Within DFT (PBEsol), the (10-10) facet of GaIr3Y2 (P63/mmc, no. 194) (thickness t = 9.5 Å) is found to have a WF of 3.53 eV.

AlPt5 (Cmmm, no. 65) was studied in DFT (LDA), where its mean density of states in a window of roughly ±0.2 eV centred on EF equals 0.800 states/eV per atom.

Within PET-OMat-S (machine-learned potential), V4MoIr5 (P4/mmm) is found to have a formation energy from the elements of -0.46 eV per atom.

Within hybrid DFT (HSE06), the (0001) facet of GaRh2Sc4 (R-3m, no. 166) (thickness t = 14.5 Å) is found to have a WF of 2.78 eV.

Within M06-SX, BrCl3Cs2I2Sn (Fmm2, no. 42) is found to have a directional harmonic mean hole mass ⟨1/mh*⟩⁻¹ of 1.051 mₑ.

A neutral vacancy on the sulfur sublattice (site 1 of 7) in Nb2S7TeW2 (P1, no. 1) (24-atom host supercell, chemical potentials taken from the elemental phases) was studied in r²SCAN+SOC (remark: doubtful: it includes the strain energy of another functional's geometry), where its energy of formation equals 2.75 eV.

Iron incorporated on the indium sublattice in rocksalt InTe (1 in every 16 substituted) was studied in DFT (LDA) (remark: doubtful: it includes the strain energy of another functional's geometry), where its ΔE_sub equals 1.87 eV.

Within DFT (r2SCAN), Li substituting for Cu (site 9 of 10) in AgCu19 (P-1) (1 in 38) is found to have a mean density of states in a window of roughly ±0.4 eV centred on EF of 0.281 states/eV per atom.

The (100) facet of ordered InP0.5As0.5 (Pca21, no. 29) (thickness t = 7.3 Å) was studied in DFT (r2SCAN), where its surface energy equals 0.32 J m-2.

The (11-20) facet of C4TiVZr2 (R3m, no. 160) (thickness t = 4.7 Å) was studied in DFT (PBEsol), where its WF equals 3.80 eV.

Indium incorporated on the magnesium sublattice in LiMgPdSn (F-43m, no. 216) (25% In-doped) was studied in MS2, where its mean density of states in a window of roughly ±0.4 eV centred on EF equals 0.239 states/eV per atom.

Cu3Ta (P4/mmm, no. 123) was studied in DFT (PBEsol), where its mean density of states in a window of roughly ±0.4 eV centred on EF equals 0.597 states/eV per atom.

A (001) film of Co3Fe4 (≈10-Å-thick layer, film plane {100} in the underlying cubic frame) was studied in WC, where its net magnetic moment μ equals 2.39 μB/atom.

The (001) facet of Cl6Pb2Pd (P21/c, no. 14) (thickness t = 12.1 Å) was studied in DFT (PBEsol), where its ionization potential (IP) equals 6.40 eV.

Within r²SCAN+SOC, silicon incorporated on the gallium sublattice in CGa2Mo2 (P63/mmc, no. 194) (1 in every 16 substituted) is found to have a mean density of states in a window of roughly ±0.4 eV centred on EF of 0.382 states/eV per atom.

P substituting for O (3-fold site) in Zn2WO4 (C2/c) (1 in 16) was studied in hybrid DFT (HSE06), where its theoretical largest Eg near the Fermi energy equals 0.389 eV and its theoretical E_LUMO − E_HOMO equals 0.000 eV.